With r2SCAN+rVV10, we obtain for the reaction BuSH → SBu* + H* (by S-H scission; BuSH = butanethiol) on pristine NiAl(110) (0.92 nm² cell) (remark: an unconfirmed saddle) a dTS(S–H) of the bond cleaved in the reaction of 1.51 Å and a lower bound for the imaginary normal-mode frequency of the first-order saddle point of 43 1/cm.